crystal  space group  case  functional  remark  defect formation enthalpy ΔHf [eV]
KMgCl3  P4/mbm  neutral K vacancy, 40-atom cell, from the pure elements  DFT (LDA)  doubtful: it includes the strain energy of another functional's geometry  5.5